Simulation summary

compound  space group  method  remark  alloy formation enthalpy from the Pmm2 parent compounds Ta2WVS8 and Nb2WVS8 [meV per atom]
orthorhombic TaNbWVS8  Pmm2  SOGGA  doubtful: it includes the strain energy of another functional's geometry  -1.741